## the reaction HfF2* → HfF* + F* on Hf/N-terminated HfN(100)
rev-vdW-DF2 results
remark: this method puts whole depositions too far uphill
reaction energy with each species adsorbed separately: 1.03 eV

## non-crystalline In–Ga–Zn oxide with [In]:[Ga]:[Zn] = 2:3:1, O atom (bonded to 1 In, 2 Ga and 1 Zn at 1.86 to 2.33 Å), sample 7, generated by quenching, no defect introduced
r²SCAN with semicore states results
remark: such values missed their lab check; a learned potential made the glass
C_Q(¹⁷O): -3.03 MHz

## H-precovered AlN(0001), reaction site excepted, reaction GeH4(g) + NH2* → NH(GeH3)* + H2(g) (exchange with a surface group; the two bonds swap partners) at a surface Al atom, 3/4 ML H, with an H-terminated Al neighbour, 1.00 nm² supercell
r²SCAN+rVV10 results
remark: not checked against measurements; the surface rearranged as it relaxed
E_ads of the unreacted molecule (negative = bound): -0.83 eV
reaction energy with both reactants and products at infinite separation: 0.33 eV
energy of the adsorbed products relative to the separated reactants, before desorption: -0.05 eV
desorption energy of the gas-phase product: 0.39 eV

## p(2×2)-O on Ru(0001) at a quarter monolayer in hcp hollows, band of the rock of CH3 bonded to Al (mixed with the rock of CH3 bonded to Al and Ru; the lower in wavenumber of 2 such; one mode per cell) at the reacting site after the step AlMe3 → AlMe2* + Me*, simulation cell of 1.0 nm²
r²SCAN+rVV10 results
remark: not checked against measurements; the product may have lower forms
IIR per cell (E ⊥ surface): 6.6 km/mol

## isolated Mg adatom at a close-packed step edge of W(110)
r²SCAN+rVV10 results
remark: the slab's magnetism may be an artefact
step-foot site energy referenced to the terrace: -0.591 eV

## layered hexagonal phase of GaN containing calcium at 16.7% and hafnium at 16.7% of the cation sites, constrained to stay flat, εxx = εyy = +2% referred to the wurtzite phase's (0001) plane, one SQS realization, Ga32Ca8Hf8N48
r²SCAN+rVV10 results
cell volume per cation: 24.33 Å³
c/a ratio: 1.411
in-plane film stress, averaged over the two in-plane directions (tensile > 0): -8.2 GPa

## amorphous Al2O3 with 7.2 F per nm², etch step HBr(g) → Br (on 1 Al) + H (on 1 O), with the surface's O-Al and O-Al parted (HBr splitting its H-Br bond, starting over Al and O), 1.11 nm² cell
HSE06-D3(BJ)//r²SCAN+rVV10 results
remark: not checked against measurements; a surface atom is also pulled from its site; one patch of a glass that a learned potential made; the surface is metastable, as it has a lower form
reaction energy from separated reactants to product: -1.18 eV

## reaction ScBr3* + Al* → ScBr2* + AlBr* on Al/Sc-terminated Al3Sc(111) precovered with 16.4 Al per nm², A = 1.16 nm²
rev-vdW-DF2 results
remark: this method missed its lab check on clean surfaces' barriers; the surface itself rearranges; the layer rearranges into a lower form than its reference
transition-state energy relative to that on the clean surface, both referenced to the gas phase: 0.20 eV

## P_Ge + H near the GeO2/Ge(001) interface, located in Ge, interface 1 at a distance of 3.6 Å
HSE06 hybrid DFT results
remark: one site in one model; the passivant doesn't stay bonded at the defect; not checked against measurements
binding energy of H relative to a free H atom (positive if bound), charge state -1 before and after binding: 1.34 eV

## the reaction MoH2Cp2* + O* → MoH2(cyclo[CCHCHCHCH])(Cp)* + OH* on Mo(110) precovered with 11.4 O per nm², 1.75 nm² cell
harmonic transition-state theory on optB88-vdW//rev-vdW-DF2 results
remark: the same calculation in rev-vdW-DF2 missed its lab check on clean surfaces' barriers; an adsorbate's ring lies on the surface, and has nearly left its metal; the layer rearranges into a lower form than its reference; the layer has a lower arrangement that the search missed; the barrier may be far too high, as the path may not begin at the reactant's lowest pose; the layer rearranges into a higher form than its reference, and a lower one may exist; may be too fast, as any rise to the separated fragments isn't counted
log₁₀(k1/s⁻¹), forward step, per site with θ = 1 for each adsorbed reactant, T = 200 °C: -3.7
log₁₀(k1/s⁻¹), forward step, per site with θ = 1 for each adsorbed reactant, T = 300 °C: -0.6
log₁₀(k1/s⁻¹), forward step, per site with θ = 1 for each adsorbed reactant, T = 400 °C: 1.5

## non-crystalline In–Ga–Zn oxide with [In]:[Ga]:[Zn] = 1:3:2, O atom (bonded to 1 In, 1 Ga and 2 Zn; 3.07 Å from the defect) at an O vacancy (charge +2; the missing O was bonded to 1 In, 1 Ga and 2 Zn; nearest metals Ga at 2.0 Å, Zn at 2.1 Å, Zn at 2.5 Å, In at 2.7 Å and Ga at 3.5 Å)
LAK on r²SCAN geometries results
remark: such values missed their lab check; a learned potential made the glass; includes a lasting rearrangement of the glass
C_Q(¹⁷O): 2.04 MHz

## GaAs, Ga-Ga pair (Ga_As–Ga_As), charge -1, spin 1/2, about C1 symmetry, nucleus: Ga with 4 Ga at 2.39 to 2.55 Å, part of the defect and with the most spin
r²SCAN on HSE06 geometries results
remark: sensitive to the k-mesh
integrated spin magnetization in the atom's Voronoi volume: 0.204 electrons